formula  symmetry  system  functional  calculated VBM–CBM gap [eV]
Ga2Ru2YB  P4/mmm, no. 123  -  r2SCAN  0.00
Ga3Sc2N5  Imm2, no. 44  -  TPSSh  3.23
Pd3Si2  R-3m, no. 166  -  BLYP  0.00
AgNiSrSi2  F222, no. 22  -  vdW-DF-cx  0.00
Al3CuNbTa  R3m, no. 160  -1% [1-100] uniaxial strain  LDA  0.00
GaBiF6  R-3, no. 148  ε_biax = +1% in the (11-20) plane  LDA  4.45
Ba4PBiO  I4mm  -  rSCAN  0.82
discandium carbide  P-3m1, no. 164  biaxially strained by +1% in the (0001) plane, cell otherwise fixed  HSE06  0.00
Ag2SiS3  Cc, no. 9  under an applied pressure of 6 GPa  HSE06  2.80
Ga5Mg  R32, no. 155  -  HSE06  0.00
GaAlAu4Ba2Ge2  C222, no. 21  -  HSE06  0.00
Sr2Au2ZnSi5  Amm2  +1% uniaxial strain along [100]  r²SCAN+SOC  0.00